Calculated properties

1. Ti(0001) (P6_3/mmc)/SrCaGe(101) (Pnma) interface, coincidence cell 2: r2SCAN+rVV10 shortest film–substrate distance 2.65 Å, interface dipole barrier 2.30 eV
2. TaN(10-10) (P-6m2)/SrSe(100) (Fm-3m) interface: r2SCAN+rVV10 shortest film–substrate distance 2.89 Å, interface dipole barrier 0.975 eV